Calculated properties

- CaPd4Zn8 [I4/mmm]: r2SCAN meta-GGA ratio of absorption cross-section to particle volume for a small sphere suspended in water at wavelengths of 400 to 700 nm 26 μm²/μm³, ratio of absorption cross-section to particle volume for a small sphere suspended in water at wavelengths of 700 to 1350 nm 3.0 μm²/μm³
- Y5Ni2Au2 [Cmce, orthorhombic]: r2SCAN meta-GGA ratio of absorption cross-section to particle volume for a small sphere suspended in water at wavelengths of 400 to 700 nm 19 μm²/μm³, ratio of absorption cross-section to particle volume for a small sphere suspended in water at wavelengths of 700 to 1350 nm 6.3 μm²/μm³